DFT results

A suspended 0.85 nm diameter [2-1-10]-oriented nanowire of tungsten carbide (No. 187) (16 atoms per unit cell, composition W8C8, T = 300 K, transport along the wire axis) was studied in PBEsol on rescaled r2SCAN geometries (remark: not checked against measurements; functionals differ widely on its moments; its moments gain little, and may vanish with more k-points), where its ballistic conductance equals 5.33 G₀, its Sharvin conductance per unit cross section GSh/A equals 0.727 ×10¹⁵ S/m², its ratio of ballistic conductance per cross-sectional area to that of the bulk equals 2.40, its conductivity normalised by its bulk value at the same constant τ equals 2.54 and its max(Gup, G_down)/G_total in the ballistic limit equals 51 %.

A suspended 0.55 nm diameter [110]-oriented nanowire of dimolybdenum nitride (No. 141) (12 atoms per unit cell, composition Mo8N4, T = 300 K, transport along the wire axis) was studied in r²SCAN (remark: not checked against measurements; partly reconstructed from the ideal cut; magnetic here, unlike the bulk, perhaps spuriously; functionals differ widely on its moments; its moments gain little, and may vanish with more k-points), where its G_ball (ΔEF = -0.2 eV) equals 0.674 G₀, its G_ball (ΔEF = -0.1 eV) equals 0.641 G₀, its G_ball (ΔEF = +0.1 eV) equals 0.617 G₀ and its G_ball (ΔEF = +0.2 eV) equals 0.891 G₀.

A suspended 0.96 nm diameter [0001]-oriented nanowire of palladium silicide (No. 189) (18 atoms per unit cell, composition Pd12Si6, T = 300 K, transport along the wire axis) was studied in PBEsol on rescaled r2SCAN geometries (remark: not checked against measurements), where its G_ball (ΔEF = -0.2 eV) equals 5.62 G₀, its G_ball (ΔEF = -0.1 eV) equals 6.56 G₀, its G_ball (ΔEF = +0.1 eV) equals 5.25 G₀ and its G_ball (ΔEF = +0.2 eV) equals 5.14 G₀.

Within PBEsol on rescaled r2SCAN geometries, a suspended 1.21 nm diameter [100]-oriented nanowire of nickel disilicide (No. 225) (48 atoms per unit cell, composition Ni16Si32, T = 300 K, transport along the wire axis) (remark: not checked against measurements) is found to have a G_ball (ΔEF = -0.2 eV) of 9.80 G₀, a G_ball (ΔEF = -0.1 eV) of 10.3 G₀, a G_ball (ΔEF = +0.1 eV) of 5.28 G₀ and a G_ball (ΔEF = +0.2 eV) of 4.36 G₀.